RuRhCo₆ in Pmm2, +2% biaxial strain in (001), no Poisson relaxation by GGA-PBEsol (remark: doubtful) => elastic strain energy 15.00 meV/atom
rhombohedral Bi2Se3 in R-3m, +3% uniaxial strain along [1-100] by GFN1-xTB (tight binding) => elastic strain energy 3.659 meV/atom, applied uniaxial stress (σ > 0 for tension) 1.553 GPa